{"formula": "gallium nitride", "case": "rhodium-on-gallium substitution (Rh_Ga), lowest formation energy configuration for each q", "xc": "DD-r2SCAN", "remark": "not checked against measurements", "relaxation volume of the defect with charge 0 [Å³]": 4.2, "slope of the defect formation energy versus biaxial strain in the (001) plane (tensile positive) for charge state 0 [meV/%]": -159, "strain derivative of the defect formation energy under uniaxial tension along [100], charge state 0 [meV/%]": -54}
{"formula": "O2_i molecule in a-In-Ga-Zn-O at an In:Ga:Zn atomic ratio of 5:1:6", "case": "adjacent to a void, where the 0 charge state is a spin-triplet O2 molecule with one O coordinated to Zn at 2.27 Å and the other to no cation", "xc": "HSE06", "remark": "a learned potential made the glass; not checked against measurements, and a related check on crystals missed; one site in one model", "charge-state transition level (2-/0) under the CBM [eV]": 0.54, "charge-state transition level (-/0) under the CBM [eV]": 0.69, "charge-state transition level (2-/-) under the CBM [eV]": 0.39}
{"formula": "atomic F adsorbed on hydroxylated α-Al2O3(0001), with 15.3 bridging OH per nm²", "case": "coverage 0.73 per nm², reacted: HF (with H from the surface, unbound)", "xc": "HSE06-D3//r2SCAN+rVV10", "remark": "not checked against measurements; other products may be lower", "ΔE_ads, reactive, from the gas phase (exothermic < 0) [eV]": -1.58}
{"formula": "low-density a-InGaZnO4 (ρ = 5.53 g/cm³)", "case": "In atom (bonded to 6 O; 3.74 Å from the defect) at an O vacancy (charge +2; the missing O was bonded to 2 In and 2 Zn; nearest metals In at 2.0 Å, Zn at 2.5 Å, In at 2.6 Å, Zn at 3.1 Å and Zn at 3.3 Å)", "xc": "r2SCAN", "remark": "such values missed their lab check, which had only other elements; a learned potential made the glass; includes a lasting rearrangement of the glass", "¹¹⁵In nuclear quadrupole coupling constant (C_Q) [MHz]": 208, "quadrupole asymmetry parameter η": 0.39}
{"formula": "single Ir atom on freestanding monolayer 1H-MoTe2 with an O_Te substitutional defect in the upper face", "xc": "HSE06+rVV10 on r2SCAN+rVV10 geometries", "remark": "the same calculation in r2SCAN+rVV10 missed its lab check; may not be converged", "transition-state energy for penetration relative to the free atom [eV]": -3.26, "transition-state energy for passing through the sheet, relative to an adatom on the pristine sheet [eV]": 0.11}
{"formula": "Al–Nb pair (neutral atoms, isolated)", "case": "collision: head-on, energy: CM frame, electronic state: lowest found", "xc": "scalar-relativistic r2SCAN", "remark": "not checked against measurements", "r_min at 1000 eV [Å]": 0.510, "r_min at 3000 eV [Å]": 0.3367}
{"formula": "methylated amorphous SiO2 with 2.8 Si-CH3/nm² and 1.4 OH/nm² (model of SiOCH)", "case": "reaction O-H* + Si3H8 → O-SiH(SiH3)2* + H2, 1.45 nm² slab cell, gas phase at 10 Pa", "xc": "transition-state theory on HSE06-D3(BJ)//r2SCAN+rVV10", "remark": "not checked against measurements; one patch of a glass that a learned potential made; the slab may have a lower form", "log10 k in s⁻¹ for the product desorption step at 250 °C": 12.6}
{"formula": "hydroxyl-terminated monoclinic HfO2(-111) with 2.3 terminal and 2.3 bridged OH per nm²", "case": "band of the Hf-O stretch of OH bonded to Hf (mixed with the torsion of OH bonded to Hf; one mode per cell) at the reacting site after the step (O)2HfCl2* + H2O → (O)2HfCl(OH)* + HCl (earlier: HfCl4 binds at O-H and loses Cl as HCl, then the grafted group loses Cl as HCl to another O-H), simulation cell of 1.3 nm²", "xc": "rev-vdW-DF2", "remark": "such values missed their lab check in r2SCAN+rVV10; the product may have lower forms", "harm. freq. [cm-1]": 524}
{"formula": "Ru (0001), bare", "case": "reaction RuCp2 → C10H9Ru* + H* (by C-H scission; RuCp2 = bis(cyclopentadienyl)ruthenium) at a full inhibitor layer of 3-hexyne (bound by hexyne → C6H9* + ½ H2; 3.2 per nm²), less one molecule per cell,, supercell area of 1.57 nm²", "xc": "optB88-vdW//r2SCAN+rVV10", "remark": "not checked against measurements", "E(adsorbed products) − E(separated reactants) [eV]": 0.39}
{"formula": "amorphous In-Zn oxide (In:Zn = 1:3)", "case": "Zn atom (neighbours O at 1.93, 1.95 and 1.97 Å; H at 1.61 Å; nearest metal Zn at 2.60 Å; 1.61 Å from the defect) at interstitial H (charge -1; as H on metal; nearest metals Zn at 1.6 Å, Zn at 1.9 Å, In at 2.7 Å, Zn at 2.9 Å and Zn at 2.9 Å)", "xc": "r2SCAN", "remark": "such values missed their lab check; a learned potential made the glass; usually not the lowest form at this charge; includes a lasting rearrangement of the glass", "⁶⁷Zn quadrupolar coupling constant C_Q [MHz]": 17.5, "quadrupole asymmetry parameter η": 0.48}
{"formula": "SiHCl2 on the Si-precovered (16.9 atoms nm⁻²), Si-terminated tetragonal MoSi2(112) surface", "case": "A = 1.24 nm²", "xc": "rev-vdW-DF2", "remark": "the surface itself rearranges; the layer rearranges into a lower form than its reference; the layer has a lower arrangement that the search missed", "d_min(Si_ads-Si_surf) [Å]": 2.35, "largest Cl-Si bond length inside the adsorbate [Å]": 2.09, "Si–H bond length in the adsorbate [Å]": 1.49}
{"formula": "Si0.5Ge0.5(100)-(2×1), with one H on each dimer atom", "case": "etch step (*Si)SiF3 + HF(g) + H2O(g) → *SiH + H2O(g) + SiF4(g) (HF breaking the last Si-Si back bond, with H2O as the proton's relay; once the site has reacted with 2 HF), at a site where one Si atom starts bonded to F at 1.58, F at 1.59, F at 1.59, Si at 2.33 Å, 1.22 nm² cell", "xc": "r2SCAN+rVV10", "remark": "one random arrangement of the alloy", "r(Si-F) at the TS, bond formed [Å]": 1.62, "r(O-H) at the TS, bond formed [Å]": 1.00, "r(Si-H) at the TS, bond formed [Å]": 3.53, "fluorine-hydrogen distance in the transition-state geometry, for the bond that breaks [Å]": 1.59, "oxygen-hydrogen distance in the transition-state geometry, for the bond that breaks [Å]": 1.04, "Si-Si distance at the transition state, a bond that the reaction breaks [Å]": 2.93}
{"formula": "bare anatase TiO2(101)", "case": "etch step HF(g) → F (on 1 Ti) + H (on 1 O) (HF splitting its H-F bond, starting over Ti and O), 1.16 nm² cell", "xc": "ωB97M-V//r2SCAN+rVV10", "remark": "not checked against measurements", "reactant adsorption energy before reaction (negative means binding) [eV]": -0.63, "reaction energy from the separated reactants to the product [eV]": -1.18}
{"formula": "a 4-layer stack of MoSe2 in AbA CaC BcB CbC stacking", "case": "sites lettered from the bottom, anions in capitals", "xc": "LDA", "remark": "not checked against measurements", "distance between neighboring atomic planes at the interface of layers 1 and 2 from the bottom [Å]": 3.041, "distance between neighboring atomic planes at the interface of layers 2 and 3 from the bottom [Å]": 3.047, "distance between neighboring atomic planes at the interface of layers 3 and 4 from the bottom [Å]": 3.047}
{"formula": "Hf(NH)Br(ads) → Hf(NH)(ads) + Br(ads) on HfN(100) with mixed Hf/N termination", "xc": "optB88-vdW//rev-vdW-DF2", "remark": "this method puts whole depositions too far uphill; the program warned about an electronic state", "reaction energy relative to isolated adsorbed species, without coadsorbate interactions [eV]": 0.78}
{"formula": "(110) surface of CuCl", "case": "top Cu atom (originally bonded to 3 Cl) carrying 2 CNCH3, cell area 1.60 nm²", "xc": "r2SCAN+rVV10", "remark": "the whole slab distorted, so it may not be the real surface", "Bader charge on Cu [e]": 0.61, "summed ligand Bader charge [e]": 0.02, "outward displacement of the Cu atom [Å]": 1.54, "shortest bond length between the Cu atom and the surface [Å]": 2.32, "no. of Cu-surface bonds left": 1}
{"formula": "silicon", "case": "substitutional selenium atom (Se_Si), +1 charge state with 1 unpaired e⁻, excluding scattering by free carriers", "xc": "HSE06 (partly with r2SCAN force constants) + T-matrix and Boltzmann transport", "remark": "the same calculation in r2SCAN missed its lab check on dopants that give free carriers; leaves out scattering by the defect's spin or reorientation; rough, as it's largely extrapolated to long waves; from a small supercell, whose images affect the defect strongly", "300 K lattice thermal conductivity at a defect density of 1E21 cm-3 [W/(m K)]": 27.5}
{"formula": "beta-Si3N4", "sg": "P63/m", "case": "Fe on Si's site, charge 0, spin 2, about Cs symmetry, nucleus: Si with 4 N at 1.73 Å, 3.05 Å from the atom with the most spin", "xc": "r2SCAN on HSE06 geometries", "remark": "the ground state is unsure", "integrated spin magnetization in the atom's Voronoi volume [electrons]": 0.013}
{"formula": "AlAg2Li", "sg": "Fm-3m", "case": "r2SCAN lattice parameters and atomic positions", "xc": "r2SCAN", "ballistic-limit conductance per cross-sectional area, current crossing the (001) plane [×10¹⁵ S/m²]": 0.854, "ballistic-limit conductance per cross-sectional area, current crossing the (110) plane [×10¹⁵ S/m²]": 0.843, "ballistic-limit conductance per cross-sectional area, current crossing the (111) plane [×10¹⁵ S/m²]": 0.871}
{"formula": "aqueous cleavage of the Ti-N bond of Ti(NH2)3-NHTi(NH2)3 (a cluster model of a nitrogen-rich nitride of Ti) by OH⁻", "case": "3 additional explicit water molecules, 1 M etchant, hydrolysis", "xc": "LC-ωPBE-D3(BJ)/SMD//B3LYP-D4", "remark": "this method missed its lab check; includes the metal's uptake of water; the metal may hold too few waters; forms with a further bridge, which can be much lower, were left out", "ΔG_RC relative to isolated reactants (T = 25 °C) [kJ mol⁻¹]": -328.6, "G(TS) − ΣG(isolated reactants) for Ti–N bond cleavage at 25 °C [kJ mol⁻¹]": -300.2, "G_rel of the product complex (25 °C, reference: infinitely separated reactants) [kJ mol⁻¹]": -314.9}
{"formula": "Mg-doped wurtzite ZnO with Mg on 75% of cation sites", "case": "fully relaxed, single Mg36Zn12O48 SQS, single domain", "xc": "LDA", "remark": "not checked against measurements", "piezoelectric modulus e33 [C/m2]": 1.79, "piezoelectric modulus e31 [C/m2]": -0.71, "piezoelectric modulus e15 [C/m2]": -0.44, "effective piezoelectric stress coefficient e31,f of a clamped film [C/m2]": -1.96}
{"formula": "surface reaction (CH3)3CN* + O* ⟶ CH3C(CH2)(CH3)N* + OH* on the Mo(110) slab", "xc": "rev-vdW-DF2", "C–H distance in the transition state, breaking bond [Å]": 1.58, "H–O distance in the transition state, forming bond [Å]": 1.12, "imaginary frequency of the transition state (magnitude, rigid slab) [cm-1]": 791, "transition-state net Bader charge of the adsorbate [e]": -1.95, "zero-point energy correction to the forward activation energy [eV]": -0.14}
{"formula": "one Ta atom on free-standing monolayer h-BN with a divacancy", "xc": "r2SCAN+rVV10", "remark": "not checked against measurements; leaving the opening costs more", "energy barrier for passing through the monolayer from the landing site [eV]": 0.92}
{"formula": "oxidation of the Ga–As bond in the GaAs cluster model GaCl2(H2O)-AsH2 by Br2 in aqueous solution", "case": "reactants plus 3 explicit H2O, etchant conc. 1 M, multistep oxidative route", "xc": "r2SCAN-D4/SMD//B3LYP-D4", "remark": "this method missed its lab check; the change with temperature is unreliable; the metal has fewer neighbors than in many solids, so may react far more easily than its film; the metal may hold too few waters; ωB97M-V's barriers on metals are below measured ones", "log10 of the Eyring rate constant per bond (s⁻¹) at 80 °C and 1 M etchant": -0.9}